Relaxed structures from a DFT study of Ni(dmap)2 adsorbed on Ni/Si-terminated NiSi(111) precovered with 3.9 CH3 per nm²

They can include metastable forms and reference structures, such as a clean host or a free molecule. Learned potentials proposed many of the starting structures, and made any amorphous part.

A slab (C16H42N2Ni57O2Si64), relaxed in rev-vdW-DF2 with the first 68 atoms held:
183
Lattice="12.7812 0 0 -2.3901 12.0786 0 0 0 27.5" pbc="T T F"
Si 12.391 1.375 6
Si 5.402 4.395 6
Si 11.195 7.415 6
Si 4.207 10.434 6
Ni 7.761 0.351 6.214
Ni 0.773 3.371 6.214
Ni 6.566 6.391 6.214
Ni -0.422 9.41 6.214
Si 2.795 2.331 6.349
Si 8.588 5.351 6.349
Si 1.6 8.37 6.349
Si 7.393 11.39 6.349
Si 8.068 2.721 6.425
Si 1.08 5.741 6.425
Si 6.873 8.76 6.425
Si -0.115 11.78 6.425
Ni 10.09 1.681 6.56
Ni 3.102 4.701 6.56
Ni 8.895 7.721 6.56
Ni 1.907 10.74 6.56
Si 5.46 0.657 6.774
Si 11.253 3.677 6.774
Si 4.265 6.697 6.774
Si 10.058 9.716 6.774
Ni 4.741 2.824 7.511
Ni 10.534 5.844 7.511
Ni 3.546 8.863 7.511
Ni 9.339 11.883 7.511
Ni 1.213 1.257 7.78
Ni 7.007 4.277 7.78
Ni 0.018 7.296 7.78
Ni 5.811 10.316 7.78
Si 7.483 0.404 8.517
Si 0.494 3.424 8.517
Si 6.288 6.443 8.517
Si -0.701 9.463 8.517
Ni 8.646 2.4 8.731
Ni 1.658 5.42 8.731
Ni 7.451 8.439 8.731
Ni 0.463 11.459 8.731
Si 10.668 1.36 8.866
Si 3.16 1.75 8.942
Si 3.68 4.379 8.866
Si 8.953 4.77 8.942
Si 9.473 7.399 8.866
Si 1.965 7.789 8.942
Si 2.485 10.419 8.866
Si 7.758 10.809 8.942
Ni 5.182 0.71 9.077
Ni 10.975 3.73 9.077
Ni 3.987 6.749 9.077
Ni 9.78 9.769 9.077
Si 6.345 2.706 9.291
Si -0.643 5.725 9.291
Si 5.15 8.745 9.291
Si -1.838 11.765 9.291
Ni -0.167 1.853 10.028
Ni 5.627 4.873 10.028
Ni -1.362 7.892 10.028
Ni 4.432 10.912 10.028
Ni 9.087 0.286 10.296
Ni 2.099 3.305 10.296
Ni 7.892 6.325 10.296
Ni 0.903 9.345 10.296
Si 8.368 2.453 11.033
Si 1.38 5.472 11.033
Si 7.173 8.492 11.033
Si 0.185 11.512 11.033
Ni 9.543 4.463 11.217
Ni 2.536 7.468 11.217
Ni 3.752 1.453 11.261
Ni 8.311 10.501 11.262
Si 5.79 0.386 11.434
Si 11.017 0.799 11.441
Si 11.551 3.388 11.444
Si 4.045 3.81 11.409
Si 4.562 6.418 11.44
Si 10.322 9.419 11.43
Ni -0.948 5.749 11.525
Si 9.82 6.843 11.492
Ni 4.859 8.77 11.544
Si 2.846 9.837 11.479
Ni -2.146 11.78 11.513
Ni 6.091 2.742 11.572
Si 1.441 1.705 11.736
Si 7.268 4.733 11.709
Si 0.25 7.752 11.803
Si 5.998 10.813 11.78
Ni -0.539 9.945 12.645
Ni 7.67 0.989 12.741
Ni 0.652 3.928 12.698
Ni 6.45 6.922 12.704
Ni 2.973 5.36 12.817
Ni 1.724 11.377 12.836
Ni 9.969 2.346 12.855
Ni 8.773 8.39 12.955
Ni 11.57 0.427 13.613
Si 3.389 1.399 13.599
Ni 4.516 3.428 13.59
Si 9.22 4.382 13.585
Si 2.256 7.432 13.602
Si 7.972 10.468 13.622
Ni 10.345 6.487 13.696
Ni 3.374 9.52 13.707
Ni 6.821 4.507 13.81
Si -0.395 5.563 13.806
Si 5.453 8.604 13.821
Si -1.559 11.601 13.774
Ni 1.065 1.707 13.899
Si 3.653 11.901 13.941
Ni -0.052 7.738 14.017
Ni 5.654 10.804 13.961
Si 4.849 5.701 14.127
Si 10.728 8.806 14.13
Si 11.821 2.748 14.178
Si 9.39 0.633 14.326
Si 2.347 3.654 14.295
Si 8.101 6.476 14.289
Si 1.159 9.662 14.323
Si 6.29 2.284 14.358
O -1.736 9.503 15.788
H 2.798 0.171 15.922
C 11.547 3.222 16.026
C 4.571 6.221 15.958
H 3.555 6.609 16.113
H 8.317 9.018 16.102
C 9.285 0.799 16.227
H 10.542 3.637 16.195
C 2.2 3.914 16.178
C 7.832 6.292 16.183
C 6.434 2.36 16.283
H 5.273 7.006 16.262
Ni 0.16 9.138 16.251
H -0.498 3.961 16.359
H 1.878 4.941 16.404
H 7.064 5.529 16.377
H 9.046 1.826 16.529
H -0.315 6.192 16.531
H 2.358 11.3 16.509
H 8.523 0.12 16.637
H 11.668 2.316 16.641
H 5.453 2.72 16.634
H 7.199 3.074 16.626
H 1.486 3.207 16.622
H 3.182 3.748 16.645
H 4.729 5.347 16.61
H 8.769 5.932 16.631
H 10.422 7.186 16.602
H 8.719 10.683 16.556
H 10.258 0.531 16.663
H 6.627 1.379 16.738
H 7.52 7.216 16.69
O 1.92 8.725 16.683
H 4.417 9.708 16.735
C 8.818 9.633 16.859
C 2.537 0.259 16.983
C 10.282 9.283 17.011
H 1.439 0.325 17.058
H 2.975 1.2 17.382
C 10.596 7.861 17.454
C 2.086 10.992 17.532
C -0.186 6.462 17.588
C 4.003 9.377 17.701
C 2.483 9.527 17.701
H 10.734 9.986 17.735
N 0.632 11.165 17.707
H 0.891 6.499 17.808
N -0.755 7.795 17.815
H 8.303 9.497 17.824
H 4.279 8.325 17.851
H -0.672 5.699 18.23
H 2.643 11.644 18.241
H 9.952 7.534 18.295
H 4.45 9.975 18.511
H 2.114 9.192 18.701
C 0.316 11.339 19.128
C -0.587 8.138 19.232
H -0.774 11.37 19.272
H 3.128 0.217 19.507
H 0.481 8.189 19.476
H -1.052 9.105 19.451
H 0.734 10.522 19.725
H -1.062 7.368 19.874

A slab (C16H42N2Ni57O2Si64, net moment 0.9 μB), relaxed in rev-vdW-DF2 with the first 68 atoms held:
183
Lattice="12.7812 0 0 -2.3901 12.0786 0 0 0 27.5" pbc="T T F"
Si 12.391 1.375 6
Si 5.402 4.395 6
Si 11.195 7.415 6
Si 4.207 10.434 6
Ni 7.761 0.351 6.214
Ni 0.773 3.371 6.214
Ni 6.566 6.391 6.214
Ni -0.422 9.41 6.214
Si 2.795 2.331 6.349
Si 8.588 5.351 6.349
Si 1.6 8.37 6.349
Si 7.393 11.39 6.349
Si 8.068 2.721 6.425
Si 1.08 5.741 6.425
Si 6.873 8.76 6.425
Si -0.115 11.78 6.425
Ni 10.09 1.681 6.56
Ni 3.102 4.701 6.56
Ni 8.895 7.721 6.56
Ni 1.907 10.74 6.56
Si 5.46 0.657 6.774
Si 11.253 3.677 6.774
Si 4.265 6.697 6.774
Si 10.058 9.716 6.774
Ni 4.741 2.824 7.511
Ni 10.534 5.844 7.511
Ni 3.546 8.863 7.511
Ni 9.339 11.883 7.511
Ni 1.213 1.257 7.78
Ni 7.007 4.277 7.78
Ni 0.018 7.296 7.78
Ni 5.811 10.316 7.78
Si 7.483 0.404 8.517
Si 0.494 3.424 8.517
Si 6.288 6.443 8.517
Si -0.701 9.463 8.517
Ni 8.646 2.4 8.731
Ni 1.658 5.42 8.731
Ni 7.451 8.439 8.731
Ni 0.463 11.459 8.731
Si 10.668 1.36 8.866
Si 3.16 1.75 8.942
Si 3.68 4.379 8.866
Si 8.953 4.77 8.942
Si 9.473 7.399 8.866
Si 1.965 7.789 8.942
Si 2.485 10.419 8.866
Si 7.758 10.809 8.942
Ni 5.182 0.71 9.077
Ni 10.975 3.73 9.077
Ni 3.987 6.749 9.077
Ni 9.78 9.769 9.077
Si 6.345 2.706 9.291
Si -0.643 5.725 9.291
Si 5.15 8.745 9.291
Si -1.838 11.765 9.291
Ni -0.167 1.853 10.028
Ni 5.627 4.873 10.028
Ni -1.362 7.892 10.028
Ni 4.432 10.912 10.028
Ni 9.087 0.286 10.296
Ni 2.099 3.305 10.296
Ni 7.892 6.325 10.296
Ni 0.903 9.345 10.296
Si 8.368 2.453 11.033
Si 1.38 5.472 11.033
Si 7.173 8.492 11.033
Si 0.185 11.512 11.033
Ni 3.741 1.458 11.242
Ni 9.539 4.468 11.218
Ni 2.522 7.478 11.248
Ni 8.306 10.503 11.276
Si 5.777 0.386 11.398
Si 11.019 0.803 11.437
Si 11.571 3.404 11.431
Si 4.033 3.834 11.417
Si 4.549 6.413 11.449
Si 9.827 6.844 11.439
Si 10.361 9.444 11.421
Ni -0.948 5.751 11.5
Ni 4.844 8.757 11.543
Si 2.845 9.84 11.461
Ni 6.068 2.745 11.553
Ni -2.13 11.806 11.58
Si 1.442 1.722 11.742
Si 7.253 4.734 11.722
Si 0.22 7.785 11.877
Si 5.994 10.789 11.891
Ni 7.703 0.904 12.642
Ni -0.48 9.973 12.647
Ni 0.663 3.926 12.714
Ni 6.451 6.917 12.723
Ni 9.976 2.388 12.796
Ni 1.765 11.412 12.79
Ni 2.949 5.37 12.865
Ni 8.735 8.389 12.855
Si 3.343 1.357 13.586
Ni 4.508 3.404 13.567
Si 9.207 4.41 13.581
Ni 10.36 6.478 13.605
Si 2.268 7.465 13.628
Si 8.004 10.501 13.638
Ni 11.48 0.476 13.655
Si -0.313 5.682 13.706
Ni 3.392 9.534 13.702
Si 5.459 8.619 13.793
Ni 1.026 1.587 13.891
Si 6.481 2.401 13.899
Ni 6.864 4.607 13.863
Si -1.794 11.432 13.941
Si 10.685 8.866 13.971
Si 3.639 11.964 13.988
Si 4.852 5.69 14.122
Si 11.841 2.773 14.157
Ni -0.037 7.87 14.222
Ni 5.736 10.839 14.194
Si 2.333 3.576 14.295
Si 8.158 6.573 14.293
Si 9.322 0.835 14.358
Si 1.218 9.794 14.362
C 11.603 3.4 15.963
C 4.711 5.909 16.016
O 1.47 10.428 15.978
Ni 3.453 10.966 16.018
H 2.772 0.109 16.127
C 9.005 1.479 16.125
H 4.261 1.627 16.144
H 8.986 2.576 16.111
H 10.634 3.896 16.11
C 2.157 3.782 16.186
H -0.398 4.121 16.232
C 8.162 6.738 16.192
C 0.1 7.444 16.199
H 7.662 9.458 16.181
O 5.363 10.981 16.204
H 3.708 6.231 16.317
H 1.669 4.735 16.437
H 5.449 6.614 16.406
H 0.847 6.654 16.37
H -1.206 10.216 16.429
H 8.038 1.091 16.465
H 4.923 4.928 16.47
H -0.882 7.081 16.535
H 9.09 7.244 16.503
H 11.674 2.54 16.648
H 1.562 2.961 16.612
H 8.145 5.732 16.642
H 7.309 7.306 16.58
H 5.029 8.552 16.637
H 5.867 2.102 16.717
H 3.148 3.775 16.654
H 9.779 1.143 16.829
H 0.389 8.321 16.784
H 7.978 11.086 16.817
C 0.636 11.322 16.769
C 4.915 1.647 17.023
H 2.81 8.164 17.028
C 7.49 10.127 17.037
C 6.001 10.321 17.294
C -0.648 10.672 17.259
N 5.158 0.29 17.536
C 5.288 9.001 17.608
H -1.294 11.444 17.706
H 4.45 2.273 17.811
H 7.975 9.685 17.923
C 1.496 11.745 17.95
H -0.447 9.897 18.013
C 3.039 8.185 18.101
H 5.964 8.295 18.142
H 5.905 10.987 18.179
H 7.002 0.856 18.384
H 3.358 7.169 18.424
N 4.05 9.201 18.371
H 1.743 10.846 18.537
H 3.309 0.36 18.597
H 2.112 8.433 18.641
C 6.048 0.415 18.702
H 3.836 11.504 19.124
H 5.591 1.073 19.468
C 4.335 9.246 19.801
H 5.114 9.992 20.019
H 4.695 8.262 20.175
H 3.428 9.514 20.363

A slab (C16H42N2Ni57O2Si64, net moment 0.7 μB), relaxed in rev-vdW-DF2 with the first 68 atoms held:
183
Lattice="12.7812 0 0 -2.3901 12.0786 0 0 0 27.5" pbc="T T F"
Si 12.391 1.375 6
Si 5.402 4.395 6
Si 11.195 7.415 6
Si 4.207 10.434 6
Ni 7.761 0.351 6.214
Ni 0.773 3.371 6.214
Ni 6.566 6.391 6.214
Ni -0.422 9.41 6.214
Si 2.795 2.331 6.349
Si 8.588 5.351 6.349
Si 1.6 8.37 6.349
Si 7.393 11.39 6.349
Si 8.068 2.721 6.425
Si 1.08 5.741 6.425
Si 6.873 8.76 6.425
Si -0.115 11.78 6.425
Ni 10.09 1.681 6.56
Ni 3.102 4.701 6.56
Ni 8.895 7.721 6.56
Ni 1.907 10.74 6.56
Si 5.46 0.657 6.774
Si 11.253 3.677 6.774
Si 4.265 6.697 6.774
Si 10.058 9.716 6.774
Ni 4.741 2.824 7.511
Ni 10.534 5.844 7.511
Ni 3.546 8.863 7.511
Ni 9.339 11.883 7.511
Ni 1.213 1.257 7.78
Ni 7.007 4.277 7.78
Ni 0.018 7.296 7.78
Ni 5.811 10.316 7.78
Si 7.483 0.404 8.517
Si 0.494 3.424 8.517
Si 6.288 6.443 8.517
Si -0.701 9.463 8.517
Ni 8.646 2.4 8.731
Ni 1.658 5.42 8.731
Ni 7.451 8.439 8.731
Ni 0.463 11.459 8.731
Si 10.668 1.36 8.866
Si 3.16 1.75 8.942
Si 3.68 4.379 8.866
Si 8.953 4.77 8.942
Si 9.473 7.399 8.866
Si 1.965 7.789 8.942
Si 2.485 10.419 8.866
Si 7.758 10.809 8.942
Ni 5.182 0.71 9.077
Ni 10.975 3.73 9.077
Ni 3.987 6.749 9.077
Ni 9.78 9.769 9.077
Si 6.345 2.706 9.291
Si -0.643 5.725 9.291
Si 5.15 8.745 9.291
Si -1.838 11.765 9.291
Ni -0.167 1.853 10.028
Ni 5.627 4.873 10.028
Ni -1.362 7.892 10.028
Ni 4.432 10.912 10.028
Ni 9.087 0.286 10.296
Ni 2.099 3.305 10.296
Ni 7.892 6.325 10.296
Ni 0.903 9.345 10.296
Si 8.368 2.453 11.033
Si 1.38 5.472 11.033
Si 7.173 8.492 11.033
Si 0.185 11.512 11.033
Ni 2.531 7.469 11.22
Ni 3.71 1.446 11.298
Ni 9.521 4.47 11.27
Ni 8.338 10.506 11.297
Si 5.713 0.349 11.411
Si 11.522 3.385 11.418
Si 4.037 3.805 11.435
Si 4.53 6.386 11.426
Si 2.846 9.826 11.433
Si 11.044 0.768 11.485
Ni 6.052 2.718 11.547
Si 9.846 6.816 11.456
Ni 4.859 8.745 11.543
Si 10.358 9.437 11.458
Ni -0.901 5.754 11.609
Ni -2.103 11.79 11.589
Si 1.414 1.728 11.737
Si 7.244 4.702 11.725
Si 0.236 7.777 11.738
Si 6.057 10.729 11.726
Ni 7.679 0.819 12.52
Ni 6.496 6.859 12.54
Ni 0.64 3.938 12.682
Ni -0.549 10.032 12.741
Ni 9.866 2.298 12.825
Ni 8.685 8.351 12.832
Ni 1.724 11.342 12.826
Ni 2.919 5.313 12.858
Ni 4.511 3.371 13.605
Si 2.161 7.373 13.584
Ni 3.329 9.428 13.598
Ni 11.481 0.366 13.723
Ni 10.275 6.457 13.666
Si 3.44 1.255 13.794
Ni 5.589 10.572 13.844
Ni 0.961 1.562 13.872
Si 6.462 2.265 13.852
Si 11.795 2.742 13.917
Ni 6.823 4.515 13.858
Si 4.899 5.761 13.948
Ni -0.212 7.623 13.856
Si 5.248 8.299 13.879
Si 3.678 11.808 13.926
Si 10.613 8.806 13.954
Si 8.019 10.31 14.125
Si 9.241 0.482 14.233
Si 2.32 3.458 14.207
Si 9.327 4.277 14.169
Si -0.668 5.279 14.21
Si 8.065 6.494 14.242
Si 1.145 9.536 14.285
Si -1.786 11.358 14.32
Ni 2.341 1.251 15.839
O 2.249 3.423 15.947
O -1.061 11.52 15.944
C 7.798 9.925 16.014
C 8.769 0.755 16.074
C 9.387 3.969 16.084
C -0.182 5.454 16.065
C 7.614 6.663 16.102
H 8.028 1.563 16.154
H 5.288 2.076 16.245
H 4.267 3.857 16.206
H 0.46 6.333 16.224
H 6.786 7.371 16.245
C 1.402 9.709 16.174
H 6.731 9.755 16.225
H 10.126 3.199 16.332
H 8.338 9.028 16.322
H 2.489 9.715 16.349
H 0.335 4.564 16.443
H 2.963 5.981 16.388
H 8.408 3.647 16.466
H 7.293 5.685 16.488
H 0.966 10.648 16.534
H 5.936 11.92 16.496
H 9.665 4.896 16.605
H 11.664 5.61 16.625
H 10.155 9.336 16.597
H 8.127 10.769 16.628
H 11.95 0.359 16.691
H 9.647 1.028 16.676
H 8.482 6.993 16.696
H 0.973 8.86 16.726
H 5.296 0.384 16.775
C 3.329 3.89 16.795
H 12.149 2.582 17.009
C 5.092 1.415 17.096
H -0.997 9.062 17.228
C -1.595 11.145 17.25
C 3.094 5.318 17.257
C -1.906 9.661 17.352
N 3.684 1.525 17.529
C 12.424 0.014 17.624
H 3.968 5.674 17.824
H 5.775 1.677 17.93
H 2.199 5.392 17.893
H -0.77 11.352 17.945
C 3.391 2.917 17.957
C 12.126 2.378 18.09
H 9.259 11.553 18.211
H 10.448 9.449 18.346
N 0.128 1.182 18.369
H 11.066 2.285 18.415
H 1.363 11.693 18.436
H 2.409 2.906 18.458
H -0.217 3.243 18.611
C 3.535 0.655 18.712
H 4.159 3.25 18.686
H 2.516 0.738 19.095
H 4.249 0.961 19.502
C 0.144 0.905 19.799
H -1.679 12.064 20.009
H 11.898 0.764 20.205
H 0.617 1.736 20.344

A slab (C16H42N2Ni57O2Si64, net moment 0.7 μB), relaxed in rev-vdW-DF2 with the first 68 atoms held:
183
Lattice="12.7812 0 0 -2.3901 12.0786 0 0 0 27.5" pbc="T T F"
Si 12.391 1.375 6
Si 5.402 4.395 6
Si 11.195 7.415 6
Si 4.207 10.434 6
Ni 7.761 0.351 6.214
Ni 0.773 3.371 6.214
Ni 6.566 6.391 6.214
Ni -0.422 9.41 6.214
Si 2.795 2.331 6.349
Si 8.588 5.351 6.349
Si 1.6 8.37 6.349
Si 7.393 11.39 6.349
Si 8.068 2.721 6.425
Si 1.08 5.741 6.425
Si 6.873 8.76 6.425
Si -0.115 11.78 6.425
Ni 10.09 1.681 6.56
Ni 3.102 4.701 6.56
Ni 8.895 7.721 6.56
Ni 1.907 10.74 6.56
Si 5.46 0.657 6.774
Si 11.253 3.677 6.774
Si 4.265 6.697 6.774
Si 10.058 9.716 6.774
Ni 4.741 2.824 7.511
Ni 10.534 5.844 7.511
Ni 3.546 8.863 7.511
Ni 9.339 11.883 7.511
Ni 1.213 1.257 7.78
Ni 7.007 4.277 7.78
Ni 0.018 7.296 7.78
Ni 5.811 10.316 7.78
Si 7.483 0.404 8.517
Si 0.494 3.424 8.517
Si 6.288 6.443 8.517
Si -0.701 9.463 8.517
Ni 8.646 2.4 8.731
Ni 1.658 5.42 8.731
Ni 7.451 8.439 8.731
Ni 0.463 11.459 8.731
Si 10.668 1.36 8.866
Si 3.16 1.75 8.942
Si 3.68 4.379 8.866
Si 8.953 4.77 8.942
Si 9.473 7.399 8.866
Si 1.965 7.789 8.942
Si 2.485 10.419 8.866
Si 7.758 10.809 8.942
Ni 5.182 0.71 9.077
Ni 10.975 3.73 9.077
Ni 3.987 6.749 9.077
Ni 9.78 9.769 9.077
Si 6.345 2.706 9.291
Si -0.643 5.725 9.291
Si 5.15 8.745 9.291
Si -1.838 11.765 9.291
Ni -0.167 1.853 10.028
Ni 5.627 4.873 10.028
Ni -1.362 7.892 10.028
Ni 4.432 10.912 10.028
Ni 9.087 0.286 10.296
Ni 2.099 3.305 10.296
Ni 7.892 6.325 10.296
Ni 0.903 9.345 10.296
Si 8.368 2.453 11.033
Si 1.38 5.472 11.033
Si 7.173 8.492 11.033
Si 0.185 11.512 11.033
Ni 9.543 4.461 11.187
Ni 8.314 10.514 11.207
Ni 3.743 1.447 11.278
Ni 2.531 7.485 11.257
Si 5.748 0.366 11.408
Si 11.54 3.38 11.443
Si 4.04 3.825 11.39
Si 4.55 6.419 11.437
Si 10.311 9.44 11.409
Si 11.015 0.782 11.493
Ni -0.948 5.755 11.528
Si 9.817 6.842 11.481
Ni 4.837 8.773 11.549
Si 2.825 9.865 11.489
Ni 6.088 2.757 11.593
Ni -2.131 11.801 11.575
Si 1.442 1.715 11.747
Si 7.263 4.735 11.732
Si 0.242 7.753 11.741
Si 6.046 10.762 11.742
Ni 7.638 0.9 12.632
Ni -0.498 9.954 12.585
Ni 0.654 3.892 12.691
Ni 6.432 6.906 12.717
Ni 2.952 5.346 12.838
Ni 9.947 2.358 12.878
Ni 8.681 8.408 12.882
Ni 1.801 11.413 12.934
Ni 4.47 3.411 13.548
Si 9.273 4.463 13.522
Si 3.363 1.361 13.635
Si 2.19 7.407 13.63
Ni 11.5 0.422 13.715
Ni 10.356 6.504 13.674
Ni 3.333 9.491 13.704
Si -0.385 5.539 13.801
Si 5.353 8.506 13.847
Ni 1.041 1.568 13.905
Ni 6.87 4.582 13.872
Ni -0.16 7.725 13.898
Si 10.644 8.86 13.892
Ni 5.672 10.687 13.899
Si -1.734 11.413 13.919
Si 6.349 2.305 13.97
Si 4.841 5.691 14.129
Si 9.303 0.543 14.197
Si 11.853 2.744 14.169
Si 8.06 10.36 14.166
Si 3.733 11.836 14.245
Si 2.31 3.581 14.295
Si 8.122 6.605 14.298
Si 1.114 9.642 14.283
C 7.055 3.096 15.61
H 7.15 4.222 15.687
H 8.046 2.683 15.831
O 6.561 0.055 15.997
C 11.616 3.374 15.983
C 4.651 6.007 16.013
O 7.744 10.3 15.97
H 10.595 3.749 16.138
C 0.558 9.588 16.118
Ni 6.11 11.565 16.096
H 3.805 0.304 16.234
C 2.148 3.812 16.184
H -0.479 4.194 16.229
C 8.054 6.892 16.189
H -0.443 9.136 16.158
H 3.665 6.424 16.261
H 6.338 2.845 16.407
H 1.753 4.81 16.432
H 5.427 6.691 16.374
H 7.524 7.834 16.4
H 4.772 5.048 16.542
H 10.58 10.674 16.511
H 1.484 3.049 16.613
H 9.085 6.973 16.567
H 10.033 8.983 16.65
H 0.503 10.576 16.596
H 4.604 1.805 16.722
H 11.82 2.548 16.682
H 3.136 3.705 16.651
H 7.557 6.073 16.73
H 1.231 8.94 16.695
H 3.059 10.047 16.687
H 11.226 0.438 16.751
H 4.863 8.741 16.901
C 4.433 0.761 17.013
H 9.637 2.131 16.988
C 9.963 9.982 17.101
C 5.745 0.013 17.195
C 8.526 10.451 17.181
C 3.162 10.63 17.614
C 8.464 11.915 17.596
N 9.463 0.245 17.899
H 8 9.825 17.926
H 6.346 0.527 17.969
H 3.868 0.752 17.96
C 9.36 1.71 17.956
C 4.649 8.747 17.979
H 10.381 9.925 18.119
H 8.325 1.995 18.186
H 3.849 8 18.183
H 2.216 10.517 18.179
N 4.285 10.096 18.386
H 11.506 0.023 18.476
H 5.556 8.423 18.516
H 10.029 2.129 18.735
H 6.706 10.711 19.233
C 6.701 11.805 19.226
H 8.081 0.064 19.476
C 4 10.151 19.812
H 9.799 0.106 19.99
H 3.149 9.49 20.09
H 3.738 11.177 20.113
H 4.88 9.837 20.394

A slab (C16H42N2Ni57O2Si64, net moment 0.2 μB), relaxed in rev-vdW-DF2 with the first 68 atoms held:
183
Lattice="12.7812 0 0 -2.3901 12.0786 0 0 0 27.5" pbc="T T F"
Si 12.391 1.375 6
Si 5.402 4.395 6
Si 11.195 7.415 6
Si 4.207 10.434 6
Ni 7.761 0.351 6.214
Ni 0.773 3.371 6.214
Ni 6.566 6.391 6.214
Ni -0.422 9.41 6.214
Si 2.795 2.331 6.349
Si 8.588 5.351 6.349
Si 1.6 8.37 6.349
Si 7.393 11.39 6.349
Si 8.068 2.721 6.425
Si 1.08 5.741 6.425
Si 6.873 8.76 6.425
Si -0.115 11.78 6.425
Ni 10.09 1.681 6.56
Ni 3.102 4.701 6.56
Ni 8.895 7.721 6.56
Ni 1.907 10.74 6.56
Si 5.46 0.657 6.774
Si 11.253 3.677 6.774
Si 4.265 6.697 6.774
Si 10.058 9.716 6.774
Ni 4.741 2.824 7.511
Ni 10.534 5.844 7.511
Ni 3.546 8.863 7.511
Ni 9.339 11.883 7.511
Ni 1.213 1.257 7.78
Ni 7.007 4.277 7.78
Ni 0.018 7.296 7.78
Ni 5.811 10.316 7.78
Si 7.483 0.404 8.517
Si 0.494 3.424 8.517
Si 6.288 6.443 8.517
Si -0.701 9.463 8.517
Ni 8.646 2.4 8.731
Ni 1.658 5.42 8.731
Ni 7.451 8.439 8.731
Ni 0.463 11.459 8.731
Si 10.668 1.36 8.866
Si 3.16 1.75 8.942
Si 3.68 4.379 8.866
Si 8.953 4.77 8.942
Si 9.473 7.399 8.866
Si 1.965 7.789 8.942
Si 2.485 10.419 8.866
Si 7.758 10.809 8.942
Ni 5.182 0.71 9.077
Ni 10.975 3.73 9.077
Ni 3.987 6.749 9.077
Ni 9.78 9.769 9.077
Si 6.345 2.706 9.291
Si -0.643 5.725 9.291
Si 5.15 8.745 9.291
Si -1.838 11.765 9.291
Ni -0.167 1.853 10.028
Ni 5.627 4.873 10.028
Ni -1.362 7.892 10.028
Ni 4.432 10.912 10.028
Ni 9.087 0.286 10.296
Ni 2.099 3.305 10.296
Ni 7.892 6.325 10.296
Ni 0.903 9.345 10.296
Si 8.368 2.453 11.033
Si 1.38 5.472 11.033
Si 7.173 8.492 11.033
Si 0.185 11.512 11.033
Ni 2.541 7.49 11.243
Ni 8.333 10.501 11.237
Ni 3.721 1.441 11.254
Ni 9.512 4.474 11.283
Si 11.537 3.386 11.43
Si 4.571 6.419 11.415
Si 9.826 6.844 11.433
Si 10.354 9.436 11.447
Si 2.84 9.863 11.443
Si 5.736 0.364 11.454
Si 11.027 0.783 11.481
Ni 6.046 2.721 11.536
Si 4.04 3.8 11.459
Ni -2.129 11.791 11.544
Ni -0.929 5.756 11.574
Ni 4.871 8.784 11.571
Si 0.249 7.756 11.743
Si 1.433 1.716 11.77
Si 7.211 4.741 11.77
Si 6.053 10.776 11.75
Ni 0.708 3.914 12.586
Ni 6.498 6.949 12.61
Ni 7.633 0.876 12.703
Ni -0.544 9.931 12.726
Ni 9.92 2.336 12.849
Ni 2.955 5.363 12.801
Ni 8.764 8.394 12.841
Ni 1.756 11.402 12.862
Si 3.382 1.399 13.642
Ni 10.291 6.437 13.615
Si 2.186 7.402 13.621
Ni 3.318 9.471 13.622
Si 7.991 10.44 13.63
Ni 11.542 0.442 13.688
Ni 4.55 3.468 13.666
Si 9.129 4.392 13.661
Si 6.603 2.539 13.814
Si -1.568 11.6 13.837
Si -0.57 5.338 13.948
Ni -0.147 7.574 13.892
Si 5.253 8.401 13.949
Ni 5.644 10.638 13.897
Ni 1.057 1.722 13.951
Si 11.862 2.829 13.997
Ni 6.826 4.742 13.951
Si 4.854 5.862 13.984
Si 10.645 8.726 14.157
Si 3.64 11.765 14.18
Si 9.305 0.563 14.303
Si 2.33 3.668 14.288
Si 8.117 6.698 14.308
Si 1.131 9.609 14.306
C 5.757 0.16 16.03
C 10.389 9.163 16.014
C 9.098 0.966 16.144
C 2.126 4.215 16.09
H 1.955 5.304 16.091
H 4.686 0.315 16.223
H 8.478 1.873 16.238
C 7.796 6.992 16.167
H 9.335 9.392 16.216
C 0.962 9.808 16.196
H 6.292 1.072 16.322
H 7.431 8.017 16.339
H -1.787 10.022 16.332
H 0.476 10.764 16.448
H 7.036 6.288 16.538
H 10.077 1.16 16.607
H 1.287 3.726 16.605
H 10.682 8.287 16.616
H 0.368 8.987 16.624
H 8.61 0.149 16.695
H 3.045 4.011 16.66
H 8.723 6.845 16.74
H 1.962 9.786 16.652
H 3.726 11.408 16.659
H 11.064 3.953 16.75
H 2.155 1.554 17.242
H 8.59 11.22 17.439
H 0.496 0.084 17.559
H 9.809 4.883 17.637
H -0.232 5.461 17.599
C 10.493 4.016 17.687
H 9.923 3.092 17.827
H 2.044 6.288 18.149
C 2.434 1.508 18.303
H 3.14 0.67 18.456
C 8.55 11.189 18.537
H 2.898 2.455 18.602
C 0.493 0.068 18.662
C -0.538 5.417 18.656
O 11.397 1.477 18.759
N 11.423 4.177 18.826
H -1.154 6.309 18.885
H 8.861 10.187 18.873
H 7.51 11.354 18.852
Ni -0.072 2.736 18.97
H -1.37 11.238 19.012
C 11.835 0.189 19.134
N 1.22 1.293 19.121
C 1.751 6.34 19.208
O 1.218 3.984 19.312
H 1.371 7.351 19.423
C 0.702 5.278 19.526
H 2.647 6.17 19.821
H 9.91 5.042 20.047
C 10.641 4.213 20.084
H 11.806 0.077 20.244
H 10.116 3.256 20.188
C 1.612 1.186 20.546
H 0.408 5.404 20.596
H 2.325 0.352 20.678
H 2.078 2.132 20.846
H 11.311 4.358 20.939
H 0.726 1.005 21.165
